{"compound": "HfNb", "space_group": "Imma, #74", "method": "DFT (r2SCAN)", "magnetic moment [μB/atom]": 0.00}
{"compound": "NaSbTeO6", "space_group": "P42nm, #102", "method": "r²SCAN+rVV10", "magnetic moment [μB/atom]": 0.00}
{"compound": "Zn2AsI", "space_group": "I-42d, #122", "method": "DFT (r2SCAN)", "magnetic moment [μB/atom]": 0.00}
{"compound": "Mg4B4O", "space_group": "P-3m1, #164", "method": "DFT (r2SCAN)", "magnetic moment [μB/atom]": 0.00}
{"compound": "Cu4Co3AlO8", "space_group": "R-3m, #166", "method": "r²SCAN+U", "magnetic moment [μB/atom]": 0.00}
{"compound": "Pb3Sb4O9", "space_group": "R3, #146", "method": "DFT (r2SCAN)", "magnetic moment [μB/atom]": 0.00}
{"compound": "NaFeH3", "space_group": "Pm-3m, #221", "method": "DFT (r2SCAN)", "magnetic moment [μB/atom]": 0.00}
{"compound": "NaAu3Ga4S8", "space_group": "Pbam, #55", "method": "r²SCANh", "magnetic moment [μB/atom]": 0.00}
{"compound": "Al4Rh2O9", "space_group": "C2/m", "method": "hybrid DFT (HSE06)", "magnetic moment [μB/atom]": 0.00}
{"compound": "CsMgF3", "space_group": "Pm-3m", "method": "DFT (r2SCAN)", "magnetic moment [μB/atom]": 0.00}
{"compound": "Ca4LaBiTe4", "space_group": "I4/m, #87", "method": "DFT (r2SCAN)", "magnetic moment [μB/atom]": 0.00}
{"compound": "MgTiAs2O8", "space_group": "Cmm2, #35", "method": "DFT (r2SCAN)", "magnetic moment [μB/atom]": 0.00}